DFT results

gas-phase reaction SiCl3(CH2CH2CH3) + cyclo[OSiH2OSiH2] → SiCl2(CH2CH2CH3)(OSiH2OSiH2Cl), second reactant: a molecular model of a siloxane ring of two Si; surface modeled: silica / ωB97M-V//ωB97X-D3(BJ) (remark: not checked against measurements) / activation enthalpy at 298 K (from separated reactants, singlet path) 27.0 kJ/mol
ligand redistribution SiH(CH3)3(g) + BH3(g) → SiH2(CH3)2(g) + BH2CH3(g) / PW6B95-D3(BJ)//ωB97X-D3(BJ) (remark: not checked against measurements) / activation enthalpy at 298 K (from separated reactants, singlet path) 37.2 kJ/mol
gas-phase addition pathway from RuO4 + NH3 to RuO2(NH2O)(OH) / r²SCAN-D4//ωB97X-D3(BJ) (remark: not checked against measurements; part of the path wasn't followed, so the barrier may be higher) / activation enthalpy at 298 K (from separated reactants, singlet path) 82.0 kJ/mol
gas-phase reaction Si(CH3)3(N(CH3)2) + SiH(NH2)3 → SiH(CH3)3 + Si(NH2)3(N(CH3)2), second reactant: a molecular model of a hydride on nitride; surface modeled: silicon nitride / PBE0-D3(BJ)//ωB97X-D3(BJ) (remark: not checked against measurements) / activation enthalpy at 298 K (from separated reactants, singlet path) 90.0 kJ/mol